First-principles data

We ran rev-vdW-DF2//r²SCAN+rVV10 on the reaction 1/2 H2(g) → H(surface) on H-terminated Si(111) (one H per top Si atom) with 3.5 H per nm² additionally adsorbed (1.15 nm² slab cell) (remark: r2SCAN+rVV10 missed its lab check on metals; a rebuilt layer, which a real surface needn't reach) and found that its mean reaction energy (from zero up to this coverage) is 0.19 eV and its mean reaction energy (from 1.7 per nm² up to this coverage) is 0.09 eV.